pyrite-type OsO2 | r²SCAN | electron-phonon coupling strength λ: 0.327 | electron mean free path at 300 K: 7.994 nm